DFT-PBEsol predicts that ScAl₃O₆ (scandium aluminum oxide) (space group R3) (+1.2% [0001] uniaxial strain) has a lowest zone-center optical phonon frequency (negative if imaginary) of 238.1 cm^-1.
MACE-MPA-0 (machine-learned potential) gives CoCuAl₂ intermetallic (space group Fm3̄m) a V/N of 12.1 Å³ per atom.
PET-OMat-S (machine-learned potential) predicts that wurtzite gallium antimonide (space group P6₃mc) has a V/N of 30.0 Å³ per atom.
Experiment gives Pd (Fm-3m) a melting point of 1828 K (99.5% commercial purity). DFT-PBEsol gives Pd (palladium) an electronic density of states near the Fermi level (within about 0.2 eV) of 2.138 states/eV per atom, an average electron speed at the Fermi level of 2.963 10⁵ m/s and a melting temperature of 1784 K.
DFT-PBEsol predicts that Cs₆OCl₄ (space group R3̄c) (-1.6% [112̄0] uniaxial strain) has a calculated minimum direct band gap of 2.278 eV.
DFT-PBE predicts that Ta3Ru2 (space group P4/mmm) (-1% biaxial strain in the (100) plane) has an electronic density of states near the Fermi level (within about 0.2 eV) of 0.913 states/eV per atom.
DFT-PBE predicts that ordered GaTe₀.₅S₀.₅ (space group Ima2) (ε_biax = +0.75% in the (001) plane) has a lattice constant a of 6.391 Å, a unit-cell edge length b of 7.653 Å, a c lattice constant of 8.662 Å, a volumetric mass density of 4.689 g/cm^3, a mean nearest-neighbour distance of 2.625 Å and a shortest S–X distance (X in the first shell) of 2.338 Å.
PET-OMAD-S (machine-learned potential) predicts that ordered InP₀.₇₅As₀.₂₅ (space group R3m) (ε_biax = -1% in the (0001) plane) has a V/N of 25.7 Å³ per atom.
DFT-PBEsol predicts that Co₂PdNiGe₄ (cobalt palladium nickel germanide) (space group Pm) has a lattice constant a of 5.398 Å, a unit-cell edge length b of 3.359 Å, a c lattice constant of 5.988 Å, a volumetric mass density of 8.771 g/cm^3, a mean nearest-neighbour distance of 2.342 Å and a β (conventional cell) of 90.50 deg.
DFT-PBE predicts that PbCd₂SSe₂ (space group P3̄m1) has a V/N of 24.6 Å³ per atom.
DFT (r2SCAN) gives Zr₂TiMoN₄ (zirconium titanium molybdenum nitride) (space group I4̄m2) (ε_biax = -2% in the (001) plane) an electronic density of states near the Fermi level (within about 0.2 eV) of 0.538 states/eV per atom, an energy difference ΔE with respect to the unstrained lattice of 19.10 meV atom⁻¹ and a half-trace of the in-plane stress tensor (compression negative) of -14.68 GPa.
DFT-PBEsol predicts that a sheet of Ge2PBr (+2% biaxial strain in its plane) has an energy difference ΔE with respect to the unstrained lattice of 4.506 meV atom⁻¹ and an average in-plane stress (tensile positive) of 1.678 N/m.